Computed values

Compound  Space group  System  Functional  Remark  Result
P42/nmc tetragonal ZrO$_2$:(Y,F), Y on 6.25% of cation sites, F on 3.12% of anion sites  -  relaxed lattice parameters and positions (zero stress), one Zr$_{30}$Y$_2$O$_{62}$F$_2$ SQS, no configurational averaging  DFT-HSE06  not checked against measurements  shortest pseudocubic lattice parameter 5.097 angstrom; b$_{pc}$ (a$_{pc}$ ≤ b$_{pc}$ ≤ c$_{pc}$) 5.100 angstrom; long-axis lattice parameter of the pseudocubic cell 5.220 angstrom
monoclinic (P21/c) HfO2 with Lu on 12.5% of the cation sites and compensating vacancies on 3.12% of the O sites  -  stress-free, one quasi-random Hf28Lu4O62 cell  r²SCAN+rVV10  -  orientationally averaged static dielectric constant, clamped cell 16.4; minimum principal value of the static relative permittivity tensor at fixed strain 14.0; ε$_2$^S (static, ε$_1$^S ≤ ε$_2$^S ≤ ε$_3$^S, principal values) 16.9; highest principal static relative permittivity at constant strain 18.3
vapor-phase ligand metathesis of TaCl$_5$ with BH$_3$ giving TaHCl$_4$ and BH$_2$Cl  -  -  collision-limit rate theory on PW6B95-D3(BJ)//ωB97X-D3(BJ)  not checked against measurements; no saddle was found, and the real rate may be far lower  log10 of an upper bound on the high-pressure-limit rate coefficient in cm³ molecule⁻¹ s⁻¹ at 100 °C -11.0; log10 of an upper bound on the high-pressure-limit rate coefficient in cm³ molecule⁻¹ s⁻¹ at 200 °C -10.3; log10 of an upper bound on the high-pressure-limit rate coefficient in cm³ molecule⁻¹ s⁻¹ at 300 °C -9.9; log10 of an upper bound on the high-pressure-limit rate coefficient in cm³ molecule⁻¹ s⁻¹ at 400 °C -9.7
the gas-phase dissociative ionization e⁻ + SiCl3(NSi2H6) → SiCl2(NSi2H6) + Cl⁺ + 2 e⁻  -  -  r²SCAN-D4//ωB97X-D3(BJ)  not checked against measurements  thermochemical reaction threshold ΔE(0 K) 17.66 eV
scandium-doped monoclinic HfO$_2$, S.G. P21/c, 6.25% cation-site doping, O-site vacancies 1.56% compensating and 3.12% uncompensated  -  relaxed lattice parameters and positions (zero stress), one Hf$_{30}$Sc$_2$O$_{61}$ SQS, no configurational averaging  DFT (LDA)  not checked against measurements  total energy difference with respect to the polar Pca2_1 polymorph -37.6 meV per formula unit
Si(100)-(2×1) with two Cl atoms per dimer, one at each end  -  C atom (in C2H5; bonded to 2 H and C, and to Si of the surface) of reacted GaEt3 (split into C4H10ClGa (with Cl from the slab, with no bond to the surface) and C2H5 (on Si)), adsorbate coverage of 0.85 per nm²  r²SCAN ΔSCF on r²SCAN+rVV10 geometries  not checked against measurements; other products may be lower  core-level C 1s binding-energy shift (relative to C bonded to 2 H, C and Ga in gaseous GaEt3) -0.31 eV; initial-state part of the C 1s shift (relative to C bonded to 2 H, C and Ga in gaseous GaEt3) 1.35 eV; final-state (screening) part of the C 1s shift (relative to C bonded to 2 H, C and Ga in gaseous GaEt3) -1.66 eV
single-layer MoS$_2$ after substitution of 2 O for each of 5.7 S atoms per nm²  -  removal of one surface atom as SO2(g), periodic surface cell, 1.40 nm² in area  RPBE//r²SCAN+rVV10  not checked against measurements; a rebuilt layer, which a real surface needn't reach; an upper bound  energy cost of removal at the easiest site found, with any ligands abstracted from the surface 0.41 eV
HfO$_2$:Ca (Pca2₁, 3.12% cation-site substitution, 1.56% of O sites vacant for charge balance)  -  (111) layer biaxially strained by 0%, one Hf$_{31}$CaO$_{63}$ quasirandom cell, no configurational averaging  DFT-PBEsol  not checked against measurements  orientationally averaged static dielectric constant, clamped cell 22.2; ε$_⊥$ (static, normal to the film plane, fixed strain) 22.6; ε$_∞$ (mean) 5.07; κ along the long axis a (static, fixed strain) 19.9; b-axis static k value at fixed strain 24.0; ε$_{33}$^S (static, polar axis c) 22.7
neutral Tc atom interacting with a neutral Te atom in vacuum  -  classical trajectories on the repulsive branch of the lowest potential curve found, at the stated c.m. energy  scalar-relativistic CCSD(T)  not checked against measurements; less sure, as one determinant describes the pair poorly  momentum-transfer cross section at 100 eV 5.48 Å²; momentum-transfer cross section at 300 eV 3.50 Å²; momentum-transfer cross section at 1000 eV 1.93 Å²; momentum-transfer cross section at 3000 eV 1.05 Å²
Lu-substituted wurtzite AlN (16.7% cation-site substitution)  -  (0001) film, biaxial strain ε = +2%, one Al$_{40}$Lu$_8$N$_{48}$ quasirandom cell, no domain walls  DFT-PBEsol  not checked against measurements  e33 2.47 C/m²; e31 -0.66 C/m²; e15 -0.20 C/m²; clamped-film piezoelectric coefficient e$_{31}$,f -1.95 C/m²
amorphous InGaZnO4 of low density (5.24 g/cm³)  -  O atom (bonded to 2 In and 2 Zn; 3.41 Å from the defect) at an O vacancy (charge +2; the missing O was bonded to 2 In, 1 Ga and 1 Zn; nearest metals Zn at 1.9 Å, Ga at 2.0 Å, In at 2.3 Å, In at 3.1 Å and In at 3.6 Å)  LAK on r²SCAN geometries  such values missed their lab check; a learned potential made the glass; includes a lasting rearrangement of the glass  ¹⁷O quadrupole coupling constant (C_Q) -1.57 MHz
gold dialuminide  Fm$\bar{3}$m, #225  interstitial nitrogen diffusion  DFT-r2SCAN  not checked against measurements  migration energy for three-dimensional diffusion excluding zero-point energy 0.41 eV; zero-point-corrected energy barrier to three-dimensional migration 0.39 eV
gas-phase dissociation Co(tBu-dad)⁺ → Co⁺ + tBu-dad  -  tBu-dad: 1,4-di-tert-butyl-1,4-diazabutadiene  ωB97M-V//ωB97X-D3(BJ)  not checked against measurements  ΔE$_{diss}$(0 K) 4.14 eV
hydroxylated monoclinic HfO2(-111), with 2.3 terminal OH and 2.3 bridging OH per nm²  -  band of the W-O stretch of O bonded to W (mixed with the bend of OH bonded to two Hf; one mode per cell) at the reacting site after the step O-H* + WF6 → O-WF5* + HF, 1.3 nm² cell  rev-vdW-DF2  not checked against measurements; the product may have lower forms  I$_{IR}$ per cell (E ⊥ surface) 0.2 km/mol
a single Cu adatom at a B step (with a triangular microfacet), with Bi in every second site of its edge, of Cu(111)  -  -  RPBE  the same calculation in r2SCAN+rVV10 missed its lab check on barriers; the adatom is metastable, as it's lower once it enters or rearranges the surface; it may sink or react before it hops; the adatom is partly embedded, or the surface buckles under it; the added element's arrangement is assumed  E$_a$ for hopping along the step foot 0.271 eV
gaseous [VCl4]2  -  -  ωB97M-V//PBE0-D3(BJ)  spin-contaminated; a ground state's spin is unsure  ΔE$_{ST}$ (E$_T$ − E$_S$) 0.0 kJ mol⁻¹